DFT results

LC-ωPBE-D3(BJ)/SMD//B3LYP-D4 gives HF-induced splitting of Zr(OH)F2-OZr(OH)3 (ZrO2 model cluster) at its Zr–O bond with H3O⁺ as co-reactant under aqueous conditions (3 further explicit waters, etchant at 1 mol/L, its parts already together, a path on which the metal first binds the new group) (remark: this method missed its lab check; the change with temperature is unreliable; the metal has fewer neighbors than in many solids, so may react far more easily than its film; the metal may hold too few waters; ωB97M-V's barriers on metals are below measured ones; forms with a further bridge, which can be much lower, were left out) a log10 of the pseudo-first-order Eyring rate constant per bond in s⁻¹ at 80 °C and 1 mol/L preassociated etchant of 4.2.
r²SCAN gives argon interstitial migration in θ-Al2O3 (path: the lowest for long-range travel along one line, charge 0) (remark: not checked against measurements) a lowest eigenvalue of the saddle-point elastic dipole tensor relative to the orientation-averaged ground state (positive for lattice expansion) of -5.8 eV, a middle principal value of the elastic dipole difference between the transition state and the orientational average of the ground state, positive for expansion of -0.2 eV and a highest principal value of the activation elastic dipole tensor (saddle point minus orientation-averaged ground state, positive for expansion) of 7.3 eV.
r²SCAN predicts that the recoil ejection of HfF4 from the surface of rearranged form of fluorinated monoclinic HfO2(-111), with F, then modified (O replaced by 2 F: 4.6 per nm²) (kick along the outward normal to the group HfF4 as a whole with ligands that it shared with its neighbours, which has 2 Hf-F and 2 F-Hf bonds to the surface and whose Hf lies 1.26 Å below the highest atom, 1.31 nm² cell at 0 K) has a mean partial charge from Bader analysis on the hafnium attached to it before momentum transfer of 2.80 e.
transition-state theory on RPBE//r2SCAN+rVV10 gives the reaction O-H* + O-SnBr3* → (O)2SnBr2* + HBr (later ligand exchange; following O-H* + SnBr4 → O-SnBr3* + HBr; the grafted Sn is bonded to one O and one OH of the surface) on hydroxylated rutile SnO2(110), with 4.7 terminal OH and 4.7 bridging OH per nm² (1.29 nm² cell) (remark: r2SCAN+rVV10 missed its lab check on barriers; sensitive to the slab's thickness) a log10 of the rate constant in s⁻¹ at 100 °C of 0.1, a log10 of the rate constant in s⁻¹ at 200 °C of 2.9, a log10 of the rate constant in s⁻¹ at 300 °C of 4.8 and a log10 of the rate constant in s⁻¹ at 400 °C of 6.1.
r2SCAN+rVV10 gives anatase TiO2 with 1 La for Ti and 1 P for Ti in 16 formula units (lowest arrangement found, stress-free, space group P1, the ideal anatase cell's axes a ≤ b) (remark: not checked against measurements; the cell is polar, so this may be a frozen ferroelectric's response; includes local shifts around the defects) an ionic polarization P_ion (nominal charges) of 7.2 μC/cm2.
r2SCAN+rVV10//rev-vdW-DF2 predicts that the reaction Si3H8* + Cl* → SiH3SiH2SiH2* + HCl* on Si-terminated PtSi(011) (axes b < a < c) precovered with 6.3 Cl per nm² (1.58 nm² cell) (remark: the same calculation in rev-vdW-DF2 missed its lab check on clean surfaces' barriers; the layer rearranges into a higher form than its reference, and a lower one may exist) has an E_act vs. separately adsorbed reactants of 1.61 eV.
PBE0-D3(BJ)/SMD//B3LYP-D4 with no outer waters predicts that the aqueous conversion of [WO2(C2H2O3)(OH)]⁻ (distorted square pyramidal, singlet, ligand bound by 1 alcohol O and 1 carboxyl O) to [WO2(C2H2O3)(OH)(H2O)]⁻ (octahedral, singlet, ligand bound by 1 alcohol O and 1 carboxyl O) (balanced by liquid water; ligand, in any protonation state: glycolate) (remark: not checked against measurements) has a ΔG⦵ at 25 °C of 20.6 kJ/mol.
r2SCAN-D4/SMD//B3LYP-D4 gives the aqueous cleavage of the Ti-O bond of Ti(OH)3-OTi(OH)3 (a cluster model of TiO2) by HF (no further explicit waters, etchant at 1 mol/L, a path on which the metal first binds the new group) (remark: this method missed its lab check; includes the metal's uptake of water; the metal may hold too few waters; forms with a further bridge, which can be much lower, were left out) a G(product complex) − G(separated reactants) at 25 °C of -20.3 kJ/mol.